{"compound": "β-Si3N4(0001) with 6.0 NH2 and 6.0 NH per nm²", "system": "etch step (*N)2(*NH)Si(NH2) + HF(g) + HF(g) → (*N)2(*NH)SiF + HF(g) + NH3(g) (HF replacing NH2, with a second HF as the proton's relay), 1.50 nm² cell", "method": "r2SCAN+rVV10", "remark": "not checked against measurements", "reaction energy at infinite separation of both reactants and products [eV]": -1.04, "ΔE from separated reactants to adsorbed products, prior to desorption [eV]": -1.85, "ΔE_des for both gaseous products [eV]": 0.81}
{"compound": "Si₅₂N₅₆H₁₆ model of Si-rich a-SiN:H with 13% hydrogen content", "system": "reaction Si-N + NH3 → Si-NH2 + H-N of one molecule with one Si-N bond, one representative scissile bond of 1.71 Å making angles of 115° and 118° at N, first shells: 1 H and 3 N around the attacked Si, 3 Si around the leaving N", "method": "rev-vdW-DF2 on r2SCAN+rVV10 geometries", "remark": "barely checked against measurements; the glass is a bond-switching model; probably about 0.2 eV too low, to judge by coupled cluster on molecules; the attacked bond doesn't fully break; includes a lasting rearrangement of the glass", "barrier height ΔE‡ relative to the infinitely separated molecule and glass [eV]": 2.97}
{"compound": "amorphous Al2O3 with 7.2 OH per nm²", "system": "reaction O-H* + MoO2Cl2 → O-MoO2Cl* + HCl at a full inhibitor layer of butylamine (bound by BuNH2 + OH* → C4H10N* + H2O; 3.6 per nm²), less one molecule per cell,, 1.11 nm² cell, gas at 10 Pa", "method": "transition-state theory on ωB97M-V//r2SCAN+rVV10", "remark": "not checked against measurements; one patch of a glass that a learned potential made; the separated products may be too high; the slab has a lower form; with estimated vibrations", "Arrhenius activation energy of the gaseous product's desorption step, 400 °C [eV]": 0.57, "base-10 logarithm of the product desorption rate constant in s⁻¹ at 400 °C": 11.5}
{"compound": "molybdenum phosphide", "space_group": "P6̄m2, hexagonal", "system": "freestanding 0.8-nm-thick (0001)-oriented thin film, 5 atomic layers, Mo-terminated on both sides, ordered Cl adlayer of 5.5 atoms/nm² on the top surface", "method": "RPBE on rescaled r2SCAN geometries", "remark": "this method missed its lab check on elements' work functions", "(Φ_top + Φ_bottom)/2 [eV]": 4.08}
{"compound": "Al3Zr", "space_group": "Pm-3m", "system": "interstitial Zr", "method": "PBEsol + dilute-defect thermodynamics", "remark": "not checked against measurements", "low-temperature effective formation energy at exact stoichiometry [eV]": 3.70}
{"compound": "amorphous InGaZnO₄ generated with a cooling rate of 3 K/ps", "system": "In atom (bonded to 5 O; 2.48 Å from the defect) at interstitial H (charge +1; as a hydroxyl; nearest metals Zn at 2.4 Å, Zn at 2.4 Å, In at 2.5 Å, Ga at 2.6 Å and Ga at 2.9 Å)", "method": "r2SCAN", "remark": "not checked against measurements; a learned potential made the glass; includes a lasting rearrangement of the glass; without the cell's charged background, about 0.2 eV higher per unit of positive charge; with the core hole its sign may differ", "initial-state In 1s core-level binding energy shift relative to the In average in the defect-free film [eV]": 0.14, "ΔEB(In 1s, initial state) with respect to the same site in the defect-free cell [eV]": 0.16}
{"compound": "Ir(111) surface carrying 11.8 adsorbed iodine atoms per nm², with no termination before adsorption", "system": "reaction 1/2 I2(g) → I(surface), surface area of 0.76 nm² per cell", "method": "RPBE//r2SCAN+rVV10", "remark": "r2SCAN+rVV10 missed its lab check; a rebuilt layer, which a real surface needn't reach", "coverage-averaged reaction energy, 0 → this coverage [eV]": -0.34, "ΔEr averaged over the coverage interval starting at 7.9 nm⁻² and ending at this coverage [eV]": 0.12}
{"compound": "Rh-for-Mo substitution in a freestanding 2H-phase MoTe₂ monolayer", "method": "rev-vdW-DF2", "remark": "not checked against measurements", "formation energy of the neutral defect referenced to fcc Rh and bcc Mo [eV]": 1.25}
{"compound": "gaseous SiH3(iPr)", "system": "name: isopropylsilane", "method": "ωB97X-D3(BJ)", "distance from the silicon centre to a ligand hydrogen atom [angstrom]": 1.489, "distance from the silicon centre to a ligand carbon atom [angstrom]": 1.878, "smallest ∠(C–Si–H) [degrees]": 110, "largest C–Si–H bond angle [degrees]": 111, "smallest H–Si–H valence angle [degrees]": 108, "maximum H–Si–H valence angle [degrees]": 109}
{"compound": "boron nitride", "space_group": "P6₃mc, hexagonal", "system": "glide by [0001] on the (101̄0) slip plane, interlayer distance across the slip plane: 1.47 Å", "method": "HSE06 on r2SCAN geometries", "remark": "not checked against measurements; the true top may lie between two points; the crystal came apart on this path, so it's no barrier to slip", "unstable stacking fault energy γ_usf with relaxation only normal to the slip plane [mJ/m²]": 8657}
{"compound": "elementary step Al(C₂H₅)₂* + IrF₆* → Al(C₂H₅)₂F* + IrF₅* on Al/Ir-terminated IrAl(110)", "method": "harmonic transition-state theory on rev-vdW-DF2", "remark": "this method missed its lab check on barriers", "log10 of the reverse rate coefficient in s⁻¹ per surface site at 300 °C, for unit coverages of the reacting species": -13.4}
{"compound": "clean Cu(111)", "system": "reaction Ru(tmm)(CO)3 → Ru(CO)3* + tmm* (Ru(tmm)(CO)3 = tricarbonyl(trimethylenemethane)ruthenium) at a full inhibitor layer of 1-octanethiol (bound by OctSH → C8H17S* + ½ H2; 6.1 per nm²), 1.48 nm² slab cell, gas phase at 10 Pa", "method": "transition-state theory on r2SCAN+rVV10", "remark": "not checked against measurements; from a constrained structure, not a true saddle; the final products' energy is unknown; the inhibitors move aside, over an unknown barrier; with estimated vibrations", "log10 of the net turnover frequency in s⁻¹ at 150 °C, neglecting competing reactions": -99.8, "log10 of the net turnover frequency in s⁻¹ at 250 °C, neglecting competing reactions": -80.8, "log10 of the net turnover frequency in s⁻¹ at 350 °C, neglecting competing reactions": -67.9}
{"compound": "HfF₄(100) with a single extra HfF₄ formula unit", "system": "ligand transfer F* + SiCl2(CH3)2 → Cl* + SiFCl(CH3)2, which hands Cl to the added Hf atom (originally bonded to 6 F), surface area of 1.52 nm² per cell", "method": "transition-state theory on RPBE//r2SCAN+rVV10", "remark": "r2SCAN+rVV10 missed its lab check on barriers", "log10 of the reaction rate per free site (s⁻¹) from the gas at 1 Torr and 150 °C": -11.5, "log10 of the reaction rate per free site (s⁻¹) from the gas at 1 Torr and 250 °C": -9.3, "log10 of the reaction rate per free site (s⁻¹) from the gas at 1 Torr and 350 °C": -7.9}
{"compound": "clean Ru(0001)", "system": "reaction [C3H7O]* + Hf(NMe2)4 → NMe2* + [C3H7O]Hf(NMe2)3 (Hf(NMe2)4 = tetrakis(dimethylamido)hafnium) at a full inhibitor layer of isopropanol (bound by iPrOH → C3H7O* + ½ H2; 3.8 per nm²), A = 1.57 nm² per cell", "method": "r2SCAN+rVV10", "Bader charge of the reacting Ru atom at the transition state [e]": 0.02, "Bader charge of the reacting O atom at the transition state [e]": -1.23, "Bader charge of the reacting Hf atom at the transition state [e]": 2.51, "Bader charge of the reacting N atom at the transition state [e]": -1.18}
{"compound": "gaseous GeH3(SMe)", "system": "name: (methanethiolato)germane", "method": "binary-encounter-Bethe (BEB) theory on Hartree-Fock orbitals with an ωB97M-V threshold", "remark": "not checked against measurements", "total electron impact ionisation cross-section at 70 eV [Å²]": 11.2, "total electron impact ionisation cross-section at 100 eV [Å²]": 10.5, "total electron impact ionisation cross-section at 200 eV [Å²]": 7.87, "total electron impact ionisation cross-section at 500 eV [Å²]": 4.41, "total electron impact ionisation cross-section at 1000 eV [Å²]": 2.62}
{"compound": "amorphous HfO2 with 6.7 OH per nm²", "system": "reaction Ru(tmm)(CO)3 → Ru(tmm)(CO)2* + CO (Ru(tmm)(CO)3 = tricarbonyl(trimethylenemethane)ruthenium) at a full inhibitor layer of acetic acid (bound by AcOH + OH* → C2H3O2* + H2O; 6.7 per nm²), 1.19 nm² cell, gas at 10 Pa", "method": "transition-state theory on r2SCAN+rVV10", "remark": "not checked against measurements; a structure isn't fully relaxed; a surface atom is drawn up, over an unknown barrier; from a constrained structure, not a true saddle; one patch of a glass that a learned potential made; other bonds change too; the final products' energy is unknown; with estimated vibrations", "log10 of the net turnover frequency in s⁻¹ at 150 °C, neglecting competing reactions": -48.7, "log10 of the net turnover frequency in s⁻¹ at 250 °C, neglecting competing reactions": -39.5, "log10 of the net turnover frequency in s⁻¹ at 350 °C, neglecting competing reactions": -33.2}